Relaxed structures from a DFT study of interstitial H near the interface of HfO2 on GaN(0001)

They can include metastable forms and reference structures, such as a clean host or a free molecule. Learned potentials proposed many of the starting structures, and made any amorphous part.

A periodic cell (Ga75H5Hf36N75O73, charge +1), relaxed in r2SCAN:
264
Lattice="11.4785 0 0 -0.4415 11.47 0 0.3635 -0.1144 23.3649" pbc="T T T"
N 6.717 0.421 0.075
N 8.949 2.603 0.059
N 5.782 3.38 0.054
N 2.566 3.983 0.101
N 10.98 4.726 0.129
N 4.89 6.381 0.105
N 1.827 7.026 0.145
N 10.248 7.874 0.103
N 0.993 10.25 0.112
N 0.57 1.586 0.172
N 6.997 8.634 0.198
N 4.162 9.344 0.2
N 8.011 5.638 0.265
N 9.327 10.926 0.325
N 3.667 0.978 0.357
Ga 4.376 4.569 0.718
Ga 0.551 8.433 0.72
Ga 8.81 9.081 0.731
Ga 8.482 0.847 0.782
Ga 10.731 2.911 0.812
Ga 7.551 3.788 0.776
Ga 1.257 5.261 0.809
Ga 9.835 6.105 0.829
Ga 5.837 10.079 0.841
Ga 2.797 10.594 0.768
Ga 5.392 1.627 0.867
Ga 2.244 2.2 0.893
Ga 6.632 6.859 0.944
Ga 3.554 7.607 0.894
Ga -0.341 11.387 0.991
N 8.466 0.763 2.747
N 7.574 3.814 2.747
N 4.443 4.573 2.713
N 0.51 8.393 2.713
N 8.879 9.135 2.726
N 5.378 1.542 2.797
N 2.267 2.258 2.825
N 10.675 3.003 2.78
N 1.355 5.316 2.764
N 9.777 6.1 2.779
N 6.662 6.855 2.846
N 3.575 7.62 2.817
N 5.823 9.975 2.793
N 2.728 10.666 2.757
N -0.377 11.415 2.884
Ga 6.71 0.273 3.429
Ga 3.608 0.979 3.408
Ga 8.9 2.535 3.411
Ga 5.796 3.334 3.396
Ga 2.696 4.058 3.406
Ga 11.082 4.8 3.418
Ga 8.018 5.587 3.431
Ga 4.886 6.332 3.432
Ga 1.794 7.104 3.407
Ga 10.22 7.894 3.389
Ga 7.127 8.665 3.416
Ga 4.055 9.418 3.41
Ga 0.98 10.14 3.432
Ga 9.305 10.913 3.416
Ga 0.502 1.749 3.464
N 6.7 0.238 5.372
N 3.6 0.989 5.359
N 0.495 1.761 5.404
N 8.897 2.526 5.375
N 5.803 3.309 5.351
N 2.704 4.063 5.365
N 11.088 4.816 5.381
N 8.009 5.592 5.382
N 4.907 6.353 5.377
N 1.81 7.111 5.369
N 10.212 7.885 5.359
N 7.128 8.647 5.372
N 4.044 9.403 5.367
N 0.951 10.158 5.385
N 9.321 10.925 5.37
Ga 8.459 0.738 6.019
Ga 5.37 1.511 5.973
Ga 2.273 2.267 5.987
Ga 10.656 3.04 6.038
Ga 7.572 3.804 6.001
Ga 4.473 4.571 5.996
Ga 1.374 5.33 6.014
Ga 9.775 6.104 6.017
Ga 6.675 6.869 6.014
Ga 3.579 7.626 6.006
Ga 0.49 8.38 6.024
Ga 8.887 9.149 6.028
Ga 5.806 9.919 6.007
Ga 2.72 10.674 6.002
Ga 11.09 11.436 6.002
N 5.38 1.493 7.916
N 2.275 2.267 7.934
N 4.486 4.57 7.941
N 11.53 -0.017 7.957
N 8.462 0.723 7.975
N 10.664 3.045 8.014
N 7.581 3.798 7.955
N 1.375 5.331 7.985
N 9.768 6.102 7.983
N 6.67 6.873 7.978
N 3.574 7.623 7.972
N 0.479 8.382 7.985
N 8.885 9.154 7.989
N 5.799 9.909 7.959
N 2.713 10.675 7.951
Ga 3.616 0.999 8.543
Ga 5.803 3.272 8.541
Ga 2.725 4.046 8.55
Ga 6.686 0.214 8.591
Ga 0.527 1.75 8.602
Ga 8.886 2.504 8.592
Ga 11.086 4.845 8.642
Ga 7.995 5.593 8.594
Ga 4.902 6.353 8.604
Ga 1.812 7.121 8.614
Ga 7.12 8.659 8.647
Ga 4.039 9.408 8.601
Ga 0.936 10.183 8.569
Ga 9.348 10.926 8.645
Ga 10.187 7.881 8.654
N 6.693 0.196 10.541
N 3.639 1.006 10.47
N 5.809 3.251 10.471
N 2.76 4.036 10.49
N 7.969 5.585 10.549
N 0.929 10.199 10.507
N 0.558 1.764 10.584
N 8.884 2.482 10.57
N 4.874 6.353 10.579
N 1.787 7.118 10.607
N 10.175 7.881 10.618
N 7.107 8.672 10.606
N 4.022 9.414 10.562
N 9.371 10.93 10.613
N 11.092 4.856 10.659
Ga 2.366 2.266 11.128
Ga 10.664 3.029 11.085
Ga 7.539 3.783 11.067
Ga 4.523 4.524 11.129
Ga 1.456 5.274 11.128
Ga 0.455 8.454 11.125
Ga 2.7 10.717 11.088
Ga 8.436 0.665 11.171
Ga 5.392 1.487 11.168
Ga 6.661 6.889 11.167
Ga 3.559 7.654 11.194
Ga 11.569 -0.023 11.258
Ga 9.692 6.12 11.304
Ga 5.763 9.935 11.278
Ga 8.868 9.159 11.361
O 10.588 2.808 12.944
O 7.498 3.68 12.944
O 2.046 5.259 12.944
H 8.839 9.253 12.914
O 2.495 11.029 12.875
O 5.374 1.267 12.976
O 2.507 2.393 13.03
O 4.808 4.216 12.961
O 6.396 6.88 13.021
O 0.611 8.646 13.007
O 0.322 0.083 13.138
O 8.312 0.603 13.098
O 9.239 6.238 13.085
O 3.38 7.855 13.092
O 5.63 9.909 13.143
Hf 8.799 2.47 13.906
Hf 1.519 7.048 13.861
Hf 0.697 1.929 13.974
Hf 6.432 5.097 14.126
Hf 3.919 0.827 14.171
Hf 5.121 8.03 14.2
Hf 3.331 4.342 14.325
Hf 1.22 10.207 14.344
Hf 6.884 11.078 14.618
O 4.697 6.005 14.653
O 11.432 5.974 14.677
Hf 9.431 6.174 15.011
O 6.788 8.994 15.003
O 8.956 4.096 15.082
O 1.864 0.809 15.162
O 1.496 3.405 15.21
O 3.072 10.452 15.181
O 10.464 1.846 15.386
O 2.401 5.938 15.395
O 7.732 1.688 15.499
O 3.993 2.54 15.453
O 1.439 8.263 15.493
O 5.568 0.376 15.554
O 7.447 6.307 15.609
O 11.311 10.148 15.807
O 6.07 4.105 15.871
O 8.538 10.716 15.885
O 4.249 8.383 16.138
O 9.673 7.927 16.241
Hf 0.71 4.949 16.302
Hf 10.727 0.18 16.676
Hf 6.024 2.198 16.705
Hf 7.817 8.841 16.672
Hf 9.449 3.126 16.918
O 10.012 5.236 16.881
Hf 4.194 10.404 16.86
Hf 2.53 2.239 17.046
Hf 2.83 7.198 16.971
Hf -0.065 8.603 17.205
O 6.228 10.145 17.163
O 2.52 4.44 17.31
O 4.774 6.049 17.329
Hf 6.885 5.353 17.457
O 0.7 6.59 17.526
O 0.878 1.18 17.569
O 7.619 3.385 17.634
O 11.482 3.584 17.596
O 3.564 0.544 17.701
H 5.126 6.848 17.782
O 6.887 7.469 17.942
O 1.981 8.924 17.885
O 9.843 1.433 18.062
O 4.454 2.864 18.092
O 10.618 10.221 18.206
O 6.12 0.915 18.349
O 8.198 9.566 18.682
Hf 3.816 4.737 18.835
O 8.478 5.794 18.82
O 4.409 9.831 18.85
Hf 10.483 5.641 18.877
O 3.106 6.754 19
O 10.425 7.677 19.116
Hf 11.565 2.253 19.199
O 5.865 4.875 19.223
Hf 6.375 10.56 19.182
O 2.193 2.768 19.285
Hf 4.33 1.175 19.618
O 10.112 3.728 19.608
Hf 7.934 7.587 19.731
Hf 2.839 8.937 19.723
Hf 9.641 10.494 19.967
O 11.401 0.58 20.338
O 8.354 0.171 20.435
O 6.436 8.909 20.443
O 2.349 10.723 20.378
O 5.703 0.072 20.745
O 5.55 2.526 20.678
O 1.402 5.127 20.654
O 1.347 7.879 20.841
O 3.914 4.718 20.952
O 9.038 8.757 21.019
O 10.093 5.906 21.057
O 3.993 7.905 21.112
O 7.944 3.433 21.244
Hf 6.173 4.419 21.167
O 6.906 6.454 21.172
O 11.175 9.873 21.24
O 2.946 1.507 21.313
O 0.22 2.877 21.279
Hf 10.838 7.853 21.328
Hf 2.157 3.362 21.444
Hf 7.09 1.345 21.501
Hf 2.629 6.452 21.459
Hf 1.444 -0.047 21.639
Hf 10.001 3.927 21.659
Hf 5.775 8.024 22.075
H 8.274 5.761 22.639
H 3.993 0.96 22.704
H 9.792 10.813 22.679

A periodic cell (Ga75H5Hf36N75O73, net moment 1 μB), relaxed in r2SCAN:
264
Lattice="11.4785 0 0 -0.4415 11.47 0 0.3635 -0.1144 23.3649" pbc="T T T"
N 8.902 2.591 0.041
N 6.733 0.426 0.112
N 0.573 1.621 0.134
N 5.787 3.4 0.06
N 2.562 3.994 0.132
N 10.928 4.742 0.141
N 4.889 6.399 0.122
N 1.842 7.056 0.142
N 10.26 7.883 0.086
N 0.988 10.272 0.116
N 7.005 8.644 0.201
N 4.162 9.353 0.2
N 3.653 1 0.308
N 8.003 5.655 0.266
N 9.331 10.941 0.318
Ga 4.368 4.585 0.718
Ga 0.563 8.446 0.707
Ga 8.824 9.09 0.708
Ga 2.794 10.609 0.741
Ga 8.487 0.848 0.815
Ga 5.387 1.638 0.846
Ga 10.687 2.92 0.765
Ga 7.555 3.802 0.775
Ga 1.241 5.293 0.779
Ga 9.817 6.132 0.837
Ga 5.843 10.088 0.84
Ga 2.24 2.223 0.889
Ga 3.543 7.615 0.899
Ga 6.631 6.872 0.95
Ga -0.338 11.41 0.968
N 7.572 3.816 2.749
N 4.442 4.573 2.714
N 1.348 5.32 2.75
N 0.511 8.396 2.707
N 8.882 9.137 2.713
N 2.733 10.673 2.739
N 8.468 0.762 2.769
N 5.371 1.542 2.782
N 2.265 2.254 2.82
N 10.668 3 2.757
N 9.769 6.106 2.783
N 3.576 7.621 2.823
N 5.824 9.973 2.793
N 6.662 6.856 2.85
N -0.376 11.424 2.865
Ga 6.703 0.274 3.423
Ga 3.607 0.979 3.404
Ga 8.9 2.539 3.411
Ga 5.792 3.332 3.39
Ga 2.69 4.059 3.393
Ga 11.079 4.796 3.398
Ga 8.014 5.585 3.434
Ga 4.885 6.33 3.429
Ga 1.791 7.102 3.399
Ga 10.223 7.898 3.381
Ga 7.132 8.666 3.409
Ga 4.054 9.42 3.4
Ga 0.983 10.146 3.41
Ga 9.313 10.909 3.409
Ga 0.497 1.754 3.452
N 5.8 3.296 5.346
N 10.214 7.874 5.347
N 6.697 0.23 5.368
N 3.602 0.977 5.356
N 0.498 1.752 5.395
N 8.896 2.519 5.375
N 2.704 4.048 5.356
N 11.09 4.804 5.364
N 8.007 5.577 5.384
N 4.909 6.333 5.373
N 1.811 7.096 5.363
N 7.131 8.633 5.366
N 4.045 9.392 5.357
N 0.954 10.149 5.366
N 9.328 10.912 5.362
Ga 8.464 0.724 6.005
Ga 5.369 1.502 5.977
Ga 2.276 2.255 5.989
Ga 10.659 3.03 6.028
Ga 7.563 3.789 6.005
Ga 4.469 4.553 5.998
Ga 1.376 5.311 6.009
Ga 9.779 6.092 6.002
Ga 6.673 6.854 6.011
Ga 3.584 7.61 5.993
Ga 0.491 8.371 6.008
Ga 8.892 9.134 6.019
Ga 5.807 9.907 5.994
Ga 2.721 10.661 5.994
Ga 11.097 11.424 5.991
N 5.381 1.475 7.921
N 2.284 2.236 7.941
N 4.478 4.538 7.942
N 5.805 9.886 7.942
N 2.717 10.646 7.941
N 11.099 11.429 7.945
N 8.472 0.697 7.958
N 10.669 3.025 7.997
N 7.564 3.771 7.962
N 1.383 5.298 7.977
N 9.773 6.08 7.963
N 6.666 6.842 7.974
N 3.589 7.592 7.95
N 0.479 8.364 7.964
N 8.893 9.128 7.977
Ga 6.694 0.192 8.57
Ga 3.624 0.96 8.553
Ga 0.527 1.726 8.594
Ga 8.89 2.481 8.57
Ga 5.782 3.252 8.578
Ga 2.729 4.013 8.583
Ga 11.088 4.826 8.633
Ga 8.004 5.57 8.581
Ga 4.896 6.31 8.618
Ga 1.821 7.1 8.582
Ga 10.195 7.853 8.647
Ga 7.127 8.63 8.623
Ga 4.045 9.373 8.582
Ga 0.94 10.156 8.568
Ga 9.36 10.899 8.631
N 6.713 0.163 10.512
N 3.662 0.936 10.487
N 8.89 2.456 10.535
N 5.772 3.223 10.521
N 2.753 3.974 10.529
N 7.984 5.552 10.529
N 1.803 7.102 10.532
N 4.04 9.363 10.532
N 0.935 10.165 10.508
N 0.551 1.73 10.569
N 11.081 4.835 10.632
N 4.869 6.285 10.591
N 10.182 7.841 10.614
N 7.123 8.627 10.574
N 9.389 10.894 10.596
Ga 7.536 3.75 11.025
Ga 8.459 0.641 11.132
Ga 2.365 2.188 11.126
Ga 10.666 3.01 11.062
Ga 1.445 5.268 11.121
Ga 6.662 6.842 11.129
Ga 0.476 8.399 11.109
Ga 2.713 10.642 11.1
Ga 5.418 1.432 11.183
Ga 3.562 7.603 11.181
Ga 5.781 9.891 11.218
Ga 11.583 -0.051 11.268
Ga 4.478 4.483 11.284
Ga 9.693 6.085 11.323
Ga 8.878 9.125 11.341
O 10.58 2.809 12.922
O 7.496 3.644 12.881
O 1.989 5.354 12.86
H 8.846 9.224 12.894
O 2.594 10.779 12.923
O 8.362 0.591 13.038
O 5.505 1.116 13.009
O 2.523 1.972 13.007
O 6.46 6.804 12.976
O 0.638 8.553 12.986
O 0.382 0.071 13.142
O 4.758 4.205 13.134
O 9.228 6.191 13.118
O 3.441 7.823 13.062
O 5.701 9.865 13.078
Hf 8.782 2.432 13.893
Hf 1.618 6.982 13.879
Hf 0.702 2.021 13.955
Hf 3.943 0.742 14.091
Hf 6.593 5.088 14.101
Hf 5.177 8.026 14.171
Hf 1.124 10.111 14.31
Hf 6.837 11.076 14.504
O 11.464 5.967 14.712
O 4.902 6.112 14.749
O 1.62 3.588 14.858
Hf 3.721 4.398 14.903
O 8.792 4.114 15.037
Hf 9.476 6.13 15.049
O 6.803 8.995 15.032
O 10.307 1.895 15.337
O 7.572 1.687 15.394
O 2.776 10.694 15.362
O 1.338 0.988 15.542
O 3.943 2.281 15.542
O 2.513 6.017 15.455
O 1.37 8.308 15.513
O 5.56 0.179 15.566
O 7.459 6.206 15.666
O 11.151 10.12 15.709
O 5.736 4.046 15.779
O 4.15 8.451 15.931
O 8.451 10.795 15.855
Hf 0.811 4.863 16.249
O 9.652 7.855 16.309
Hf 7.935 9.07 16.649
Hf 11.093 0.357 16.675
Hf 5.963 2.092 16.718
O 10.162 5.056 16.831
Hf 9.397 3.103 16.883
Hf 4.116 10.302 16.914
O 2.688 4.215 17.047
Hf 2.468 2.106 17.122
Hf 2.936 7.241 17.12
Hf -0.017 8.623 17.143
O 0.231 3.201 17.246
O 6.142 9.969 17.315
Hf 6.597 5.407 17.408
O 4.593 5.913 17.372
O 7.5 3.451 17.477
O 0.703 6.527 17.499
O 3.588 0.496 17.75
O 1.963 8.976 17.927
O 1.041 0.956 18.029
O 9.897 1.471 18.02
O 6.641 7.501 18.009
H 5.754 7.906 18.017
O 10.61 10.265 18.104
O 4.369 2.716 18.232
O 6.266 0.945 18.366
O 8.414 6.033 18.552
Hf 10.387 5.858 18.724
O 8.222 9.524 18.706
Hf 3.764 4.644 18.81
O 4.376 10.268 19.037
O 2.877 6.553 19.147
O 10.588 7.829 19.103
Hf 11.55 2.33 19.212
Hf 6.456 10.609 19.237
O 1.967 3.27 19.335
O 5.82 4.798 19.261
O 10.211 3.931 19.412
Hf 4.413 0.952 19.667
Hf 2.928 8.959 19.719
Hf 7.921 7.603 19.83
Hf 9.721 10.497 19.909
O 8.46 0.193 20.426
O 11.384 0.623 20.369
O 6.446 8.915 20.453
O 2.433 10.729 20.497
O 5.637 2.457 20.749
O 5.878 0.057 20.874
O 9.894 6.062 20.901
O 1.414 8.003 20.863
O 3.802 4.686 20.965
O 9.082 8.768 21.018
O 2.877 1.597 21.118
O 1.121 5.26 21.144
O 4.059 7.909 21.062
O 8.018 3.534 21.208
Hf 6.15 4.356 21.17
O 6.885 6.448 21.182
O 11.199 9.897 21.222
O 11.571 2.89 21.264
Hf 10.916 7.874 21.301
Hf 2.621 6.463 21.399
Hf 2.065 3.424 21.475
Hf 1.442 -0.014 21.614
Hf 7.229 1.371 21.551
Hf 10.033 4.101 21.568
Hf 5.761 8.024 22.097
H 8.239 5.771 22.641
H 4.003 0.993 22.657
H 9.768 10.855 22.669

A periodic cell (Ga75H5Hf36N75O73, charge -1), relaxed in r2SCAN:
264
Lattice="11.4785 0 0 -0.4415 11.47 0 0.3635 -0.1144 23.3649" pbc="T T T"
N 6.719 0.415 0.07
N 8.955 2.606 0.098
N 5.772 3.385 0.089
N 2.565 3.973 0.116
N 4.89 6.379 0.126
N 1.837 7.025 0.131
N 10.248 7.873 0.106
N 0.993 10.253 0.109
N 0.567 1.585 0.196
N 10.982 4.725 0.159
N 6.996 8.631 0.208
N 4.164 9.348 0.216
N 8.009 5.636 0.276
N 9.328 10.925 0.323
N 3.671 0.978 0.371
Ga 4.367 4.572 0.722
Ga 0.56 8.426 0.694
Ga 8.812 9.076 0.718
Ga 8.483 0.847 0.776
Ga 10.737 2.914 0.825
Ga 7.544 3.788 0.781
Ga 1.266 5.266 0.795
Ga 9.836 6.107 0.827
Ga 5.837 10.072 0.836
Ga 2.798 10.594 0.76
Ga 5.397 1.629 0.861
Ga 2.247 2.202 0.896
Ga 6.625 6.858 0.944
Ga 3.555 7.608 0.878
Ga -0.337 11.382 0.989
N 8.47 0.764 2.749
N 4.445 4.577 2.727
N 0.516 8.394 2.706
N 8.883 9.137 2.725
N 5.385 1.542 2.8
N 2.272 2.259 2.836
N 10.681 3.005 2.797
N 7.577 3.818 2.759
N 1.361 5.321 2.765
N 9.779 6.104 2.785
N 3.58 7.623 2.816
N 5.829 9.977 2.798
N 2.732 10.668 2.76
N 6.666 6.858 2.852
N -0.374 11.414 2.888
Ga 6.714 0.274 3.428
Ga 3.614 0.98 3.406
Ga 8.904 2.537 3.409
Ga 5.797 3.337 3.396
Ga 2.698 4.062 3.407
Ga 11.089 4.805 3.414
Ga 8.021 5.592 3.432
Ga 4.889 6.337 3.431
Ga 1.802 7.107 3.399
Ga 10.228 7.899 3.382
Ga 7.132 8.668 3.413
Ga 4.06 9.419 3.404
Ga 0.986 10.139 3.426
Ga 9.308 10.913 3.413
Ga 0.508 1.748 3.465
N 6.707 0.242 5.374
N 3.609 0.992 5.361
N 0.504 1.764 5.406
N 8.904 2.531 5.376
N 5.809 3.314 5.354
N 2.711 4.069 5.368
N 11.098 4.822 5.38
N 8.016 5.599 5.386
N 4.916 6.359 5.381
N 1.82 7.115 5.366
N 10.222 7.891 5.358
N 7.135 8.652 5.372
N 4.053 9.407 5.366
N 0.961 10.161 5.382
N 9.328 10.93 5.37
Ga 8.466 0.742 6.019
Ga 5.378 1.516 5.976
Ga 2.284 2.272 5.987
Ga 10.665 3.046 6.035
Ga 7.579 3.81 5.999
Ga 4.48 4.578 6
Ga 1.383 5.337 6.015
Ga 9.785 6.11 6.014
Ga 6.682 6.877 6.019
Ga 3.587 7.632 6.009
Ga 0.502 8.383 6.022
Ga 8.894 9.153 6.029
Ga 5.813 9.923 6.011
Ga 2.73 10.677 6.003
Ga 11.1 11.438 5.998
N 11.543 -0.013 7.948
N 5.391 1.501 7.916
N 2.288 2.276 7.931
N 4.495 4.581 7.944
N 8.469 0.73 7.972
N 10.677 3.053 8.007
N 7.59 3.808 7.95
N 1.39 5.341 7.982
N 9.783 6.107 7.976
N 6.681 6.886 7.982
N 3.587 7.631 7.971
N 0.499 8.386 7.979
N 8.895 9.161 7.987
N 5.808 9.916 7.963
N 2.726 10.681 7.951
Ga 3.626 1.006 8.547
Ga 5.813 3.282 8.543
Ga 6.694 0.22 8.601
Ga 0.54 1.754 8.597
Ga 8.897 2.513 8.587
Ga 2.735 4.054 8.56
Ga 11.105 4.854 8.644
Ga 8.008 5.604 8.591
Ga 4.912 6.364 8.62
Ga 1.832 7.126 8.63
Ga 10.206 7.888 8.646
Ga 4.049 9.411 8.616
Ga 0.947 10.187 8.57
Ga 9.36 10.935 8.641
Ga 7.13 8.673 8.664
N 6.7 0.206 10.547
N 3.652 1.015 10.468
N 5.822 3.266 10.466
N 2.77 4.043 10.495
N 7.989 5.599 10.538
N 0.939 10.204 10.501
N 0.573 1.769 10.565
N 8.897 2.495 10.554
N 11.118 4.864 10.65
N 4.892 6.365 10.586
N 1.817 7.124 10.61
N 10.202 7.887 10.592
N 7.12 8.696 10.626
N 4.032 9.417 10.568
N 9.386 10.947 10.596
Ga 2.374 2.271 11.141
Ga 10.684 3.036 11.069
Ga 7.556 3.798 11.061
Ga 4.531 4.536 11.141
Ga 0.479 8.453 11.132
Ga 2.71 10.723 11.094
Ga 8.449 0.677 11.165
Ga 5.403 1.506 11.174
Ga 1.479 5.287 11.165
Ga 6.682 6.903 11.176
Ga 11.584 -0.013 11.261
Ga 9.719 6.132 11.293
Ga 3.584 7.663 11.258
Ga 5.757 9.954 11.321
Ga 8.904 9.168 11.356
O 10.61 2.813 12.914
O 7.522 3.7 12.928
H 8.982 9.257 12.89
O 2.474 11.055 12.862
O 5.382 1.317 12.977
O 2.5 2.386 13.026
O 4.803 4.212 12.956
O 2.076 5.276 12.968
O 6.434 6.897 13.016
O 0.646 8.64 12.998
O 0.316 0.099 13.129
O 8.327 0.624 13.078
O 9.28 6.266 13.056
O 3.423 7.846 13.132
O 5.505 9.997 13.17
Hf 8.83 2.491 13.893
Hf 1.6 7.084 13.909
Hf 0.688 1.951 14.006
Hf 6.435 5.106 14.111
Hf 3.907 0.851 14.155
Hf 5.282 8.102 14.277
Hf 1.194 10.227 14.344
Hf 3.371 4.376 14.373
O 4.715 6.021 14.631
O 7.127 9.131 14.638
Hf 6.889 11.151 14.616
O -0.001 5.983 14.677
O 9.063 4.094 15.037
Hf 9.482 6.206 14.993
O 1.863 0.839 15.172
O 1.476 3.434 15.204
O 3.034 10.509 15.168
O 10.456 1.827 15.362
O 7.74 1.753 15.494
O 3.961 2.541 15.463
O 2.423 5.941 15.465
O 1.378 8.306 15.498
O 5.543 0.417 15.553
O 7.53 6.196 15.598
O 6.001 4.086 15.79
O 11.278 10.196 15.787
H 6.078 7.773 15.946
O 8.475 10.785 15.936
O 4.087 8.461 16.12
O 9.656 7.944 16.211
Hf 0.692 4.963 16.334
Hf 7.654 8.719 16.531
Hf 10.618 0.165 16.678
Hf 5.993 2.224 16.694
Hf 4.136 10.42 16.847
Hf 9.369 3.16 16.895
O 9.993 5.282 16.863
Hf 2.489 2.204 17.043
Hf 2.936 7.155 17.046
O 6.172 10.081 17.037
Hf -0.063 8.601 17.154
O 4.629 5.875 17.334
O 2.415 4.333 17.379
Hf 6.667 5.449 17.435
O 0.697 6.603 17.54
O 0.81 1.216 17.555
O 7.536 3.444 17.581
O 11.373 3.627 17.639
O 3.495 0.509 17.74
O 1.966 8.902 17.924
O 6.883 7.444 17.986
O 9.778 1.465 18.051
O 4.42 2.812 18.111
O 10.624 10.209 18.198
O 6.088 0.858 18.309
O 8.176 9.536 18.629
Hf 3.821 4.724 18.797
O 8.427 5.752 18.833
O 4.404 9.797 18.828
Hf 10.402 5.603 18.864
O 3.054 6.719 19.117
O 10.353 7.64 19.148
Hf 6.369 10.509 19.104
Hf 11.509 2.247 19.194
O 2.123 2.703 19.342
O 5.862 4.81 19.252
Hf 4.299 1.129 19.624
O 10.067 3.714 19.662
Hf 7.962 7.568 19.699
Hf 2.823 8.944 19.731
Hf 9.62 10.454 19.936
O 11.356 0.566 20.335
O 8.338 0.143 20.387
O 6.449 8.911 20.433
O 2.337 10.748 20.357
O 5.699 0.02 20.712
O 5.537 2.478 20.695
O 1.341 5.116 20.727
O 1.33 7.892 20.858
O 3.895 4.694 20.959
O 9.026 8.766 21.035
O 10.053 5.894 21.101
O 3.989 7.941 21.146
Hf 6.158 4.388 21.159
O 6.891 6.44 21.178
O 11.173 9.861 21.228
O 11.67 2.846 21.313
O 7.925 3.385 21.276
Hf 10.824 7.832 21.308
O 2.951 1.485 21.356
Hf 2.13 3.343 21.427
Hf 2.632 6.434 21.398
Hf 7.077 1.29 21.461
Hf 1.415 -0.044 21.615
Hf 9.983 3.919 21.68
Hf 5.79 8.012 22.036
H 8.271 5.757 22.649
H 3.974 0.969 22.718
H 9.796 10.808 22.676
